Simulation summary

We ran ωB97M(2)//PBE0-D3(BJ) on the gas-phase reaction TiCl(NH2)3 → Ti(NH2)3 + Cl and found that its ΔH<sub>diss</sub>(298 K) of the bond is 443.4 kJ/mol. When the gas-phase reaction InCl(NMe2)2 → InCl(NMe2) + NMe2 is calculated with PBE0-D3(BJ) (remark: not checked against measurements; a structure keeps a stray imaginary mode), the ΔH<sub>diss</sub>(298 K) of the bond is 200.2 kJ/mol and the molar reaction entropy Δ_rS_m at 298 K and 1 bar is 211 J/(mol K). We ran ωB97M-V//PBE0-D3(BJ) on the gas-phase reaction Ge(NMe2)(OH)3 → Ge(OH)3 + NMe2 (remark: not checked against measurements) and found that its ΔH<sub>diss</sub>(298 K) of the bond is 313.9 kJ/mol, its ΔG (298 K, 1 bar) is 256 kJ/mol, its ΔG (500 K, 1 bar) is 217 kJ/mol and its ΔG (700 K, 1 bar) is 179 kJ/mol. We ran ωB97M-V//PBE0-D3(BJ) on the gas-phase reaction SiMe3(hfac) → SiMe3 + hfac (hfac: hexafluoroacetylacetonato) (remark: not checked against measurements) and found that its ΔH<sub>diss</sub>(298 K) of the bond is 455.8 kJ/mol, its ΔG (298 K, 1 bar) is 397 kJ/mol, its ΔG (500 K, 1 bar) is 355 kJ/mol and its ΔG (700 K, 1 bar) is 313 kJ/mol. When the gas-phase reaction GaCl3(NH3) → GaCl3 + NH3 is calculated with CCSD(T)//PBE0-D3(BJ), the ΔH<sub>diss</sub>(298 K) of the bond is 127.3 kJ/mol. When the gas-phase reaction HfF4(NCMe) → HfF4 + MeCN (NCMe: acetonitrile) is calculated with ωB97M(2)//PBE0-D3(BJ) (remark: not checked against measurements), the ΔH<sub>diss</sub>(298 K) of the bond is 77.2 kJ/mol. When the gas-phase reaction ZrBr2 → ZrBr + Br is calculated with r2SCAN-D4//PBE0-D3(BJ) (remark: not checked against measurements; a ground state's spin is unsure; spin-orbit coupling is treated only roughly), the ΔH<sub>diss</sub>(298 K) of the bond is 448.3 kJ/mol. We ran ωB97M-V//PBE0-D3(BJ) on the gas-phase reaction ZnMe(iPr) → ZnMe + iPr (remark: this method missed its lab check) and found that its ΔH<sub>diss</sub>(298 K) of the bond is 259.9 kJ/mol, its ΔG (298 K, 1 bar) is 210 kJ/mol, its ΔG (500 K, 1 bar) is 175 kJ/mol and its ΔG (700 K, 1 bar) is 140 kJ/mol. When the gas-phase reaction TaF4(OtBu) → TaF4 + OtBu is calculated with ωB97M-V//PBE0-D3(BJ) (remark: not checked against measurements), the ΔH<sub>diss</sub>(298 K) of the bond is 452.2 kJ/mol, the ΔG (298 K, 1 bar) is 398 kJ/mol, the ΔG (500 K, 1 bar) is 359 kJ/mol and the ΔG (700 K, 1 bar) is 319 kJ/mol. When the gas-phase reaction In(OtBu) → In + OtBu is calculated with PBE0-D3(BJ) (remark: not checked against measurements; spin-orbit coupling is treated only roughly), the ΔH<sub>diss</sub>(298 K) of the bond is 325.5 kJ/mol and the molar reaction entropy Δ_rS_m at 298 K and 1 bar is 115 J/(mol K). When the gas-phase reaction Ge(iBu)4 → Ge(iBu)3 + iBu is calculated with PBE0-D3(BJ), the ΔH<sub>diss</sub>(298 K) of the bond is 311.7 kJ/mol and the molar reaction entropy Δ_rS_m at 298 K and 1 bar is 236 J/(mol K). When the gas-phase reaction BiH3 → BiH2 + H is calculated with ωB97M-V//PBE0-D3(BJ) (remark: not checked against measurements), the ΔH<sub>diss</sub>(298 K) of the bond is 243.2 kJ/mol, the ΔG (298 K, 1 bar) is 209 kJ/mol, the ΔG (500 K, 1 bar) is 184 kJ/mol and the ΔG (700 K, 1 bar) is 160 kJ/mol. We ran ωB97M-V//PBE0-D3(BJ) on the gas-phase reaction SnMe3(NMe2) → SnMe3 + NMe2 (remark: not checked against measurements) and found that its ΔH<sub>diss</sub>(298 K) of the bond is 264.8 kJ/mol, its ΔG (298 K, 1 bar) is 211 kJ/mol, its ΔG (500 K, 1 bar) is 174 kJ/mol and its ΔG (700 K, 1 bar) is 137 kJ/mol. We ran ωB97M(2)//PBE0-D3(BJ) on the gas-phase reaction Si(NMe2)3(OCH2CF3) → Si(NMe2)3 + OCH2CF3 (remark: not checked against measurements) and found that its ΔH<sub>diss</sub>(298 K) of the bond is 524.1 kJ/mol. We ran PBE0-D3(BJ) on the gas-phase reaction RuCpEt(CO)2 → RuCp(CO)2 + Et (remark: not checked against measurements) and found that its ΔH<sub>diss</sub>(298 K) of the bond is 211.0 kJ/mol and its molar reaction entropy Δ_rS_m at 298 K and 1 bar is 197 J/(mol K). We ran CCSD(T)//PBE0-D3(BJ) on the gas-phase reaction SnH3Br → SnH3 + Br and found that its ΔH<sub>diss</sub>(298 K) of the bond is 331.2 kJ/mol.